Calculated properties

With optB88-vdW, we obtain for tetragonal Cu2TaYSi4 (space group P4mm) a cell volume per atom of 16.2 Å^3/atom. With PET-MAD-S 1.6 (machine-learned potential), we obtain for monoclinic GeSi11 (space group Cm) (+3.6% biaxial strain in the (001) plane) a cell volume per atom of 21.3 Å^3/atom. With PET-MAD-S 1.6 (machine-learned potential), we obtain for hexagonal Al3Ta2C4 (space group P63/mmc) (+1% uniaxial strain along [1-100]) a cell volume per atom of 11.2 Å^3/atom. Calculations on orthorhombic TaW (space group Cmmm) with MACE-MPA-0 (machine-learned potential) yield a cell volume per atom of 17.0 Å^3/atom. Calculations on hexagonal BiIn3Ni8 (space group P-6m2) with MACE-MPA-0 (machine-learned potential) yield a cell volume per atom of 14.5 Å^3/atom. Calculations on K2MgCrF6 (space group I4/mmm) (at 2.5 GPa) with CHGNet 0.3.0 (machine-learned potential) yield a cell volume per atom of 13.8 Å^3/atom. Calculations on hexagonal Al2GaInN4 (space group P-6m2) with r2SCAN meta-GGA yield a cell volume per atom of 11.6 Å^3/atom. With PET-OMat-S (machine-learned potential), we obtain for orthorhombic CdMg3N2I2 (space group Cmm2) (+0.8% uniaxial strain along [010]) a cell volume per atom of 23.1 Å^3/atom.